Relaxed structures from a DFT study of Be on C's site next to Ge on C's site in C (Fd-3m)

They can include metastable forms and reference structures, such as a clean host or a free molecule. Learned potentials proposed many of the starting structures, and made any amorphous part.

A periodic cell (BeC254Ge), relaxed in HSE06:
256
Lattice="-7.0907 7.0907 7.0907 7.0907 -7.0907 7.0907 7.0907 7.0907 -7.0907" pbc="T T T"
C 6.204 6.203 -6.203
C 7.093 5.316 -5.316
C 5.319 7.091 -5.318
C 6.204 4.431 -4.432
C 4.433 6.205 -4.432
C 7.087 3.545 -3.544
C 5.318 5.317 -3.548
C 3.55 7.095 -3.546
C 2.661 2.66 -2.659
C 4.432 4.427 -2.665
C 7.967 4.434 -2.653
C 2.667 6.21 -2.663
C 6.203 6.204 -2.662
C 4.433 7.978 -2.662
C 2.659 9.75 -2.658
C 9.7 2.675 -2.605
C 3.545 1.771 -1.773
C 7.083 1.772 -1.769
C 5.316 3.54 -1.777
C 1.78 3.552 -1.773
C 3.548 5.311 -1.783
C 7.085 5.318 -1.774
C 5.318 7.087 -1.78
C 3.545 8.862 -1.775
C 1.774 10.634 -1.769
C 10.589 1.769 -1.737
C 8.829 3.548 -1.741
C 2.659 0.886 -0.884
C 6.2 0.887 -0.886
C 9.723 0.887 -0.861
C 0.898 2.67 -0.873
C 4.43 2.657 -0.887
C 7.957 2.66 -0.868
C 2.662 4.43 -0.888
C 6.2 4.423 -0.892
C 0.886 6.209 -0.886
C 4.43 6.186 -0.906
C 2.656 7.971 -0.896
C 0 -0.001 0.001
C 3.546 -0.003 0.003
C 7.089 0.005 0
C 10.629 0 0.008
C 1.777 1.773 0.005
C 5.315 1.772 0.001
C 8.847 1.773 0.016
C 3.545 3.542 -0.001
C 7.079 3.542 0.008
C -0.001 3.552 0.008
C 1.769 5.312 -0.003
C 5.317 5.302 -0.016
C 3.542 7.059 -0.034
C 1.764 8.858 -0.008
C 0.003 10.634 0.003
C 4.415 7.923 0.837
C 6.21 -0.877 0.884
C 9.751 -0.884 0.89
C 0.887 0.886 0.887
C 4.431 0.886 0.888
C 7.971 0.89 0.895
C 11.52 0.887 0.89
C -0.888 2.66 0.89
C 2.661 2.657 0.889
C 6.198 2.658 0.891
C 9.746 2.66 0.892
C 0.884 4.43 0.89
C 4.43 4.426 0.883
C 7.974 4.428 0.888
C -0.891 6.21 0.895
C 2.651 6.191 0.879
C 6.203 6.18 0.861
C 0.876 7.971 0.884
C -0.886 9.75 0.888
C 2.658 9.726 0.886
C 0.893 11.517 0.892
C 5.321 7.056 1.727
C 3.471 8.72 1.699
C 3.557 -1.783 1.785
C 10.639 -1.772 1.773
C 7.122 -1.739 1.77
C 1.774 -0.003 1.774
C 5.319 0.003 1.774
C 8.87 0.011 1.776
C -0.001 1.771 1.773
C 3.546 1.771 1.774
C 7.086 1.774 1.778
C 10.636 1.776 1.776
C -1.776 3.545 1.776
C 1.771 3.542 1.773
C 5.314 3.543 1.774
C 8.862 3.545 1.776
C -0.012 5.311 1.776
C 3.54 5.311 1.769
C 7.09 5.31 1.766
C -1.775 7.095 1.778
C 1.738 7.059 1.77
C -0.003 8.862 1.774
C -1.772 10.635 1.774
C 1.783 10.624 1.785
C 6.258 -2.61 2.644
C 2.609 7.923 2.644
C 2.658 -2.659 2.683
C 9.755 -2.656 2.658
C 0.883 -0.884 2.662
C 4.435 -0.884 2.663
C 7.995 -0.867 2.658
C -0.887 0.886 2.659
C 2.659 0.886 2.659
C 6.203 0.889 2.661
C 9.754 0.892 2.66
C -2.66 2.659 2.66
C 0.885 2.657 2.658
C 4.431 2.658 2.659
C 7.976 2.66 2.662
C -0.893 4.427 2.66
C 2.655 4.426 2.658
C 6.203 4.429 2.658
C -2.661 6.205 2.662
C 0.866 6.186 2.658
C 4.426 6.197 2.654
C -0.89 7.978 2.661
C -2.659 9.75 2.659
C 0.883 9.746 2.663
C 7.125 -3.499 3.549
C 5.321 -1.76 3.549
C 8.879 -1.757 3.545
C -0.002 0.001 3.544
C 3.545 0.003 3.547
C 7.094 0.007 3.546
C -1.773 1.772 3.544
C 1.773 1.772 3.543
C 5.318 1.774 3.546
C 8.864 1.775 3.547
C -3.545 3.544 3.547
C -0.005 3.54 3.544
C 3.545 3.543 3.543
C 7.09 3.545 3.547
C -1.776 5.317 3.547
C 1.756 5.302 3.545
C 5.312 5.313 3.54
C -3.546 7.091 3.547
C -0.008 7.087 3.546
C 3.499 7.056 3.549
C -1.775 8.863 3.546
C 1.759 8.86 3.549
C -3.543 10.635 3.543
C 1.764 -1.765 3.551
C 3.471 -3.472 3.689
C 8.001 -2.633 4.431
C 2.656 -0.877 4.438
C 6.207 -0.878 4.435
C 0.886 0.887 4.429
C 4.433 0.889 4.431
C 7.977 0.89 4.431
C -0.888 2.657 4.429
C 2.663 2.658 4.426
C 6.204 2.66 4.432
C -2.66 4.431 4.433
C 0.88 4.423 4.428
C 4.43 4.429 4.431
C 7.978 4.431 4.433
C -4.432 6.203 4.433
C -0.89 6.204 4.431
C 2.633 6.18 4.431
C 6.197 6.195 4.426
C -2.66 7.977 4.432
C 0.877 7.974 4.435
C -0.89 9.747 4.431
C 6.243 -4.296 4.471
C 4.416 -2.61 4.486
C 4.295 7.938 4.471
C 7.106 -5.292 5.334
C 7.094 -1.761 5.323
C 3.542 -1.739 5.35
C 1.772 0.005 5.317
C 5.318 0.007 5.322
C 8.863 0.001 5.314
C 0.003 1.772 5.311
C 3.55 1.774 5.314
C 7.089 1.775 5.317
C -1.772 3.545 5.316
C 1.779 3.542 5.307
C 5.319 3.545 5.318
C -3.544 5.316 5.322
C -0.002 5.318 5.314
C 3.538 5.31 5.318
C 7.091 5.317 5.319
C -5.318 7.09 5.319
C -1.775 7.092 5.317
C 1.761 7.086 5.323
C 5.292 7.075 5.334
C 5.321 -3.499 5.353
C 6.197 -6.198 6.214
C 4.426 -4.427 6.212
C 2.651 -2.651 6.218
C 6.203 -2.633 6.229
C 0.886 -0.887 6.2
C 4.43 -0.867 6.223
C -0.884 0.883 6.196
C 2.667 0.89 6.199
C 6.203 0.89 6.205
C -2.656 2.655 6.202
C 0.904 2.66 6.185
C 4.433 2.66 6.204
C 7.974 2.657 6.202
C -4.427 4.426 6.212
C -0.881 4.434 6.195
C 2.66 4.428 6.203
C 6.204 4.431 6.206
C -6.204 6.204 6.205
C -2.657 6.207 6.202
C 0.881 6.204 6.205
C 4.42 6.192 6.217
C 5.312 -5.313 7.095
C 3.54 -3.541 7.098
C 1.769 -1.77 7.097
C 5.317 -1.757 7.107
C 0.004 -0.004 7.08
C 3.548 0.011 7.098
C 7.085 0.001 7.091
C -1.77 1.769 7.078
C 1.788 1.773 7.075
C 5.318 1.775 7.092
C -3.534 3.533 7.102
C 0.031 3.548 7.057
C 3.548 3.545 7.09
C -5.314 5.313 7.096
C -1.768 5.326 7.083
C 1.778 5.321 7.088
C 5.317 5.313 7.096
C -0.833 2.675 7.928
C 4.43 -2.656 7.983
C 2.662 -0.884 7.979
C 0.91 0.887 7.952
C 4.432 0.892 7.982
C 2.664 2.66 7.974
C -2.636 4.432 7.977
C 0.899 4.439 7.97
C 4.433 4.429 7.979
C -4.427 6.197 7.983
C 0.034 1.769 8.817
C -1.63 3.619 8.79
C 3.545 -1.772 8.867
C 1.78 0 8.857
C 3.547 1.776 8.864
C 1.779 3.55 8.859
C -0.848 0.847 9.614
C 0.898 -0.899 9.739
C 2.661 0.887 9.749
C 0.893 2.664 9.745
C 2.661 -2.661 9.752
Ge -2.465 2.464 9.944
C 1.777 -1.778 10.636
C 0.015 -0.016 10.611
C 1.777 1.778 10.631
Be -1.323 1.322 11.087
C 0.895 0.893 11.516

A periodic cell (BeC254Ge, charge -1, net moment 1 μB), relaxed in HSE06:
256
Lattice="-7.0907 7.0907 7.0907 7.0907 -7.0907 7.0907 7.0907 7.0907 -7.0907" pbc="T T T"
C 6.203 6.202 -6.202
C 7.089 5.319 -5.316
C 5.318 7.091 -5.317
C 6.203 4.431 -4.431
C 4.433 6.205 -4.432
C 7.086 3.546 -3.544
C 5.317 5.317 -3.547
C 3.549 7.094 -3.546
C 2.661 2.659 -2.659
C 4.431 4.427 -2.664
C 7.965 4.436 -2.653
C 2.666 6.209 -2.663
C 6.202 6.205 -2.661
C 4.433 7.978 -2.661
C 2.659 9.749 -2.66
C 9.705 2.674 -2.611
C 3.545 1.772 -1.773
C 7.084 1.773 -1.769
C 1.781 3.549 -1.77
C 5.316 3.541 -1.776
C 3.548 5.311 -1.782
C 7.085 5.319 -1.773
C 5.317 7.088 -1.778
C 3.544 8.862 -1.776
C 10.604 1.761 -1.742
C 8.831 3.546 -1.742
C 2.66 0.887 -0.884
C 6.201 0.888 -0.887
C 9.727 0.888 -0.863
C 0.908 2.66 -0.864
C 4.431 2.657 -0.887
C 7.958 2.66 -0.868
C 2.662 4.429 -0.888
C 6.2 4.424 -0.89
C 0.886 6.207 -0.886
C 4.43 6.186 -0.905
C 2.654 7.971 -0.898
C -0.001 0.001 0.001
C 3.546 0.001 0
C 7.09 0.006 0
C 10.632 -0.003 0.009
C 1.784 1.775 0.012
C 5.316 1.773 0.001
C 8.849 1.772 0.016
C 0.002 3.549 0.009
C 3.546 3.543 0.001
C 7.08 3.542 0.008
C 1.77 5.312 -0.002
C 5.318 5.303 -0.014
C 3.544 7.06 -0.032
C 1.75 8.861 -0.021
C 4.416 7.929 0.842
C 2.661 -0.888 0.889
C 6.21 -0.875 0.883
C 9.752 -0.885 0.89
C 0.888 0.887 0.889
C 4.431 0.887 0.887
C 7.972 0.89 0.894
C 11.522 0.886 0.889
C -0.887 2.659 0.889
C 2.664 2.657 0.893
C 6.198 2.659 0.892
C 9.747 2.659 0.892
C 0.884 4.429 0.89
C 4.431 4.427 0.885
C 7.975 4.428 0.889
C -0.891 6.209 0.894
C 2.652 6.191 0.881
C 6.202 6.181 0.865
C 0.874 7.971 0.883
C -0.888 9.749 0.887
C 2.634 9.728 0.862
C 0.887 11.52 0.889
C 5.329 7.06 1.741
C 3.434 8.729 1.662
C 3.55 -1.772 1.778
C 10.638 -1.774 1.775
C 7.121 -1.741 1.772
C 1.771 0.001 1.774
C 5.319 0.004 1.773
C 8.87 0.01 1.776
C -0.001 1.772 1.773
C 3.548 1.773 1.776
C 7.086 1.774 1.778
C 10.637 1.774 1.775
C -1.775 3.544 1.775
C 1.773 3.543 1.775
C 5.316 3.544 1.775
C 8.864 3.544 1.775
C -0.01 5.311 1.776
C 3.543 5.312 1.771
C 7.093 5.309 1.77
C -1.774 7.094 1.778
C 1.74 7.06 1.772
C -0.004 8.862 1.773
C -1.774 10.633 1.776
C 1.771 10.631 1.778
C 6.252 -2.615 2.644
C 2.614 7.929 2.644
C 9.754 -2.657 2.659
C 2.634 -2.634 2.681
C 0.875 -0.876 2.662
C 4.433 -0.882 2.661
C 7.994 -0.868 2.658
C -0.889 0.888 2.659
C 2.659 0.887 2.66
C 6.203 0.889 2.661
C 9.754 0.892 2.66
C -2.659 2.658 2.66
C 0.885 2.657 2.659
C 4.432 2.658 2.66
C 7.976 2.659 2.661
C -0.892 4.427 2.66
C 2.656 4.427 2.659
C 6.204 4.43 2.659
C -2.66 6.205 2.661
C 0.867 6.186 2.658
C 4.429 6.2 2.658
C -0.89 7.978 2.661
C -2.659 9.749 2.66
C 0.881 9.748 2.661
C 1.75 -1.751 3.548
C 5.319 -1.762 3.547
C 8.878 -1.759 3.546
C -0.006 0.005 3.544
C 3.544 0.004 3.547
C 7.093 0.006 3.545
C -1.774 1.773 3.544
C 1.773 1.773 3.544
C 5.317 1.774 3.545
C 8.864 1.774 3.546
C -3.543 3.542 3.545
C -0.004 3.541 3.545
C 3.546 3.544 3.544
C 7.09 3.545 3.546
C -1.775 5.317 3.546
C 1.758 5.303 3.546
C 5.316 5.316 3.544
C -3.546 7.091 3.546
C -0.006 7.088 3.545
C -1.775 8.864 3.545
C 1.761 8.862 3.547
C -3.544 10.634 3.544
C 7.121 -3.514 3.557
C 3.513 7.06 3.557
C 3.434 -3.435 3.68
C 8 -2.637 4.43
C 2.654 -0.875 4.438
C 6.206 -0.88 4.434
C 0.885 0.888 4.43
C 4.433 0.889 4.431
C 7.976 0.889 4.43
C -0.888 2.657 4.429
C 2.663 2.659 4.427
C 6.202 2.659 4.43
C -2.659 4.431 4.431
C 0.881 4.424 4.428
C 4.431 4.43 4.432
C 7.979 4.43 4.432
C -4.43 6.202 4.432
C -0.889 6.205 4.43
C 2.636 6.181 4.43
C 6.201 6.199 4.429
C -2.66 7.979 4.43
C 0.879 7.975 4.434
C -0.89 9.748 4.431
C 6.282 -4.324 4.51
C 4.416 -2.615 4.48
C 4.323 7.899 4.51
C 7.114 -5.293 5.342
C 5.329 -3.514 5.349
C 7.094 -1.765 5.322
C 3.544 -1.741 5.349
C 1.772 0.006 5.318
C 5.317 0.006 5.321
C 8.862 0 5.313
C 0.002 1.773 5.313
C 3.549 1.774 5.315
C 7.085 1.774 5.313
C -1.772 3.546 5.314
C 1.779 3.542 5.309
C 5.318 3.545 5.318
C 8.862 3.544 5.317
C -3.545 5.319 5.317
C -0.001 5.319 5.313
C 3.541 5.309 5.321
C 7.089 5.317 5.318
C -5.318 7.091 5.318
C -1.775 7.096 5.313
C 1.764 7.087 5.322
C 5.292 7.067 5.342
C 6.201 -6.202 6.21
C 4.429 -4.43 6.209
C 2.652 -2.653 6.218
C 6.202 -2.637 6.228
C 0.886 -0.886 6.202
C 4.43 -0.868 6.223
C -0.885 0.884 6.198
C 2.666 0.89 6.2
C 6.202 0.889 6.204
C -2.658 2.657 6.2
C 0.904 2.66 6.186
C 4.433 2.659 6.204
C 7.966 2.656 6.194
C -4.43 4.43 6.206
C -0.881 4.436 6.193
C 2.661 4.428 6.203
C 6.203 4.43 6.207
C -6.205 6.205 6.204
C -2.657 6.215 6.194
C 0.883 6.204 6.205
C 4.43 6.182 6.227
C 5.316 -5.316 7.094
C 3.543 -3.544 7.097
C 1.77 -1.771 7.097
C 5.318 -1.759 7.106
C 0.003 -0.003 7.083
C 3.548 0.01 7.098
C 7.085 0 7.091
C -1.772 1.771 7.08
C 1.787 1.772 7.077
C 5.317 1.774 7.092
C -3.541 3.54 7.09
C 0.03 3.546 7.059
C 3.547 3.544 7.092
C 7.089 3.544 7.09
C -5.317 5.316 7.093
C -1.771 5.34 7.069
C 1.778 5.32 7.089
C 5.316 5.306 7.103
C -0.839 2.674 7.933
C 4.431 -2.657 7.982
C 2.662 -0.885 7.98
C 0.909 0.888 7.955
C 4.431 0.892 7.982
C 2.663 2.659 7.975
C 0.899 4.438 7.971
C 4.433 4.426 7.983
C -2.638 4.456 7.953
C 0.03 1.761 8.832
C -1.639 3.656 8.753
C 3.546 -1.774 8.866
C 1.781 -0.003 8.86
C 3.547 1.774 8.865
C 1.778 3.547 8.862
C -0.809 0.808 9.642
C 0.908 -0.908 9.749
C 2.661 0.886 9.75
C 0.89 2.661 9.748
C 2.664 -2.665 9.752
Ge -2.571 2.57 9.839
C 1.784 -1.784 10.635
C 0.023 -0.024 10.611
C 1.775 1.774 10.635
Be -1.487 1.487 10.922
C 0.891 0.889 11.52

A periodic cell (BeC254Ge, charge -2), relaxed in HSE06:
256
Lattice="-7.0907 7.0907 7.0907 7.0907 -7.0907 7.0907 7.0907 7.0907 -7.0907" pbc="T T T"
C 6.203 6.201 -6.2
C 7.086 5.321 -5.316
C 5.317 7.091 -5.317
C 6.202 4.431 -4.43
C 4.432 6.205 -4.431
C 7.086 3.547 -3.544
C 5.316 5.318 -3.546
C 3.549 7.094 -3.546
C 2.66 2.658 -2.658
C 4.431 4.427 -2.663
C 7.964 4.438 -2.654
C 2.665 6.207 -2.663
C 6.2 6.207 -2.66
C 4.432 7.978 -2.661
C 9.712 2.676 -2.622
C 3.546 1.773 -1.773
C 7.087 1.774 -1.771
C 10.62 1.756 -1.75
C 1.781 3.546 -1.767
C 5.317 3.542 -1.775
C 3.548 5.311 -1.78
C 7.084 5.319 -1.772
C 5.316 7.089 -1.776
C 3.544 8.862 -1.777
C 8.835 3.544 -1.745
C 2.662 0.887 -0.883
C 6.203 0.89 -0.888
C 9.733 0.89 -0.867
C 0.916 2.654 -0.856
C 4.431 2.658 -0.886
C 7.96 2.66 -0.87
C 2.662 4.429 -0.887
C 6.2 4.425 -0.889
C 4.43 6.188 -0.902
C 2.652 7.972 -0.899
C -0.001 0 0.003
C 3.547 0.004 -0.003
C 7.091 0.006 -0.001
C 10.635 -0.005 0.009
C 1.79 1.776 0.018
C 5.317 1.774 0.001
C 8.852 1.771 0.013
C 0.005 3.546 0.009
C 3.548 3.544 0.003
C 7.082 3.542 0.007
C 1.771 5.313 -0.001
C 5.319 5.305 -0.011
C 3.546 7.064 -0.028
C 1.739 8.865 -0.033
C 4.414 7.94 0.85
C 2.617 9.731 0.845
C 2.658 -0.883 0.886
C 6.209 -0.874 0.88
C 9.752 -0.885 0.89
C 0.889 0.887 0.89
C 4.432 0.888 0.887
C 7.973 0.89 0.893
C 11.523 0.886 0.888
C -0.886 2.658 0.888
C 2.668 2.657 0.896
C 6.199 2.659 0.891
C 9.749 2.658 0.89
C 0.885 4.429 0.89
C 4.432 4.429 0.886
C 7.976 4.428 0.889
C -0.891 6.207 0.893
C 2.654 6.193 0.882
C 6.2 6.185 0.87
C 0.873 7.972 0.88
C 0.882 11.523 0.886
C 3.409 8.748 1.637
C 3.544 -1.763 1.772
C 10.637 -1.775 1.776
C 7.117 -1.745 1.774
C 1.769 0.004 1.775
C 5.319 0.004 1.772
C 8.87 0.008 1.776
C -0.001 1.773 1.774
C 3.55 1.774 1.778
C 7.087 1.773 1.777
C 10.638 1.773 1.774
C -1.774 3.543 1.774
C 1.775 3.544 1.776
C 5.317 3.544 1.775
C 8.865 3.542 1.774
C -0.009 5.311 1.776
C 3.546 5.315 1.774
C 7.095 5.309 1.772
C -1.774 7.094 1.777
C 1.744 7.064 1.774
C 5.334 7.069 1.758
C -0.005 8.862 1.772
C -1.775 10.631 1.778
C 1.762 10.637 1.772
C 6.241 -2.622 2.642
C 2.622 7.94 2.642
C 9.752 -2.658 2.66
C 2.617 -2.617 2.678
C 0.868 -0.869 2.663
C 4.431 -0.881 2.659
C 7.993 -0.87 2.658
C -0.891 0.89 2.66
C 2.659 0.888 2.66
C 6.203 0.888 2.66
C 9.754 0.891 2.659
C -2.658 2.657 2.659
C 0.886 2.658 2.659
C 4.433 2.659 2.661
C 7.976 2.659 2.66
C -0.891 4.427 2.659
C 2.658 4.429 2.66
C 6.205 4.43 2.66
C -2.659 6.205 2.66
C 0.87 6.188 2.658
C 4.433 6.203 2.661
C -0.889 7.978 2.66
C -2.659 9.748 2.661
C 0.881 9.75 2.659
C 5.316 -1.766 3.544
C 8.876 -1.762 3.547
C 1.739 -1.74 3.544
C -0.01 0.01 3.544
C 3.544 0.004 3.547
C 7.092 0.003 3.545
C -1.774 1.774 3.545
C 1.773 1.774 3.545
C 5.317 1.774 3.545
C 8.863 1.773 3.545
C -3.541 3.54 3.544
C -0.004 3.542 3.545
C 3.547 3.544 3.545
C 7.09 3.544 3.545
C -1.774 5.318 3.545
C 1.761 5.305 3.547
C 5.319 5.317 3.547
C -3.545 7.091 3.545
C -0.004 7.089 3.545
C -1.774 8.864 3.545
C 1.765 8.864 3.544
C -3.545 10.634 3.545
C 7.112 -3.53 3.562
C 3.529 7.069 3.562
C 3.409 -3.41 3.661
C 7.996 -2.643 4.428
C 2.652 -0.874 4.437
C 6.204 -0.883 4.432
C 0.883 0.89 4.431
C 4.432 0.888 4.431
C 7.974 0.887 4.428
C -0.888 2.658 4.43
C 2.663 2.659 4.428
C 6.2 2.658 4.428
C 9.75 2.658 4.43
C -2.658 4.431 4.43
C 0.883 4.425 4.428
C 4.432 4.43 4.433
C 7.98 4.428 4.431
C -4.428 6.201 4.431
C -0.888 6.207 4.428
C 2.642 6.185 4.428
C 6.206 6.197 4.434
C -2.659 7.981 4.428
C 0.883 7.977 4.432
C -0.889 9.749 4.431
C 6.303 -4.359 4.531
C 4.414 -2.622 4.469
C 4.359 7.877 4.532
C 5.334 -3.53 5.34
C 7.092 -1.769 5.32
C 3.546 -1.745 5.345
C 1.771 0.006 5.319
C 5.316 0.003 5.32
C 8.862 -0.001 5.312
C 0.001 1.774 5.315
C 3.549 1.773 5.315
C 7.081 1.774 5.309
C -1.772 3.547 5.314
C 1.779 3.542 5.31
C 5.317 3.544 5.318
C 8.86 3.544 5.314
C -3.544 5.321 5.314
C 0 5.319 5.312
C 3.544 5.309 5.323
C 7.09 5.315 5.318
C -5.316 7.091 5.318
C -1.774 7.1 5.309
C 1.769 7.089 5.32
C 7.124 -5.295 5.352
C 5.294 7.057 5.352
C 6.206 -6.206 6.212
C 4.433 -4.434 6.205
C 2.654 -2.655 6.216
C 6.2 -2.643 6.224
C 0.885 -0.885 6.204
C 4.43 -0.87 6.221
C 7.975 -0.886 6.204
C -0.887 0.886 6.202
C 2.665 0.89 6.201
C 6.2 0.887 6.202
C -2.66 2.659 6.199
C 0.902 2.66 6.189
C 4.432 2.659 6.204
C 7.959 2.656 6.187
C -4.432 4.432 6.201
C -0.882 4.438 6.192
C 2.661 4.428 6.204
C 6.203 4.428 6.208
C -6.205 6.204 6.205
C -2.656 6.222 6.187
C 0.885 6.205 6.204
C 4.436 6.174 6.235
C 5.319 -5.319 7.092
C 3.546 -3.546 7.094
C 1.771 -1.771 7.096
C 5.319 -1.762 7.104
C 0.001 -0.002 7.087
C 3.548 0.008 7.098
C 7.084 -0.001 7.09
C -1.774 1.774 7.084
C 1.785 1.771 7.08
C 5.316 1.773 7.091
C -3.547 3.546 7.081
C 0.026 3.544 7.063
C 3.546 3.542 7.093
C 7.086 3.544 7.088
C -5.319 5.318 7.091
C 1.777 5.319 7.09
C 5.314 5.301 7.108
C -1.775 5.351 7.058
C -0.85 2.676 7.94
C -2.641 4.474 7.935
C 4.432 -2.658 7.98
C 2.662 -0.885 7.98
C 0.905 0.89 7.961
C 4.431 0.891 7.982
C 2.662 2.658 7.977
C 6.202 2.658 7.978
C 0.897 4.436 7.973
C 4.433 4.422 7.987
C -1.658 3.681 8.728
C 0.022 1.756 8.848
C 3.548 -1.775 8.865
C 1.781 -0.005 8.863
C 3.546 1.773 8.866
C 1.775 3.544 8.865
C -0.787 0.787 9.677
C 2.668 -2.669 9.752
C 0.916 -0.917 9.755
C 2.66 0.886 9.751
Ge -2.611 2.61 9.799
C 0.887 2.657 9.752
C 1.79 -1.79 10.633
C 0.033 -0.034 10.613
C 1.773 1.771 10.638
Be -1.572 1.571 10.837
C 0.893 0.884 11.525
